DFT results

compound; system; functional; ¹¹⁵In nuclear quadrupole coupling constant [MHz]; site spin magnetisation (Voronoi-cell integration) [electrons]
cubic In2O3; vacancy-Mg pair (VO–MgIn), charge +2, spin 1/2, on the In site with 6 O at a mean 2.19 Å, about C1 symmetry, nucleus: In with 6 O at 2.12 to 2.36 Å, 4.62 Å from the atom with the most spin; r²SCAN on HSE06 geometries; -121; 0.001